Computed values

- Ba2MgFe2B2P4O18 [P-1]: r2SCAN+U shifted to the HSE06 gap absorption threshold for vertical transitions at α = 1 μm⁻¹ 5.83 eV, calculated offset of the absorption onset above the band gap 1.50 eV, absorption threshold for vertical transitions at α = 10 μm⁻¹ 7.25 eV, 589 nm absorption coefficient due to k-conserving transitions 0.00 per μm, theoretical maximum power conversion efficiency of a 0.5 μm thick solar cell from direct absorption 0.0 %
- Ba$_3$YIr$_2$O$_9$ [P6$_3$/mmc, no. 194], 193Ir Mössbauer spectrum: DFT-r2SCAN Ir Mössbauer isomer shift with respect to iridium metal -0.36 mm/s
- MgPdCuAg [F$\bar{4}$3m, no. 216]: DFT-r2SCAN reflectance at a wavelength of 450 nm 54 %, reflectance at a wavelength of 550 nm 64 %, reflectance at a wavelength of 633 nm 73 %, reflectance at a wavelength of 650 nm 75 %
- Y$_2$CuIn [Fm$\bar{3}$m, no. 225]: DFT-r2SCAN atomic volume 24.1 Å^3/atom